PbGa [I-4m2] by SCAN → formation energy from the elements 0.2 eV/atom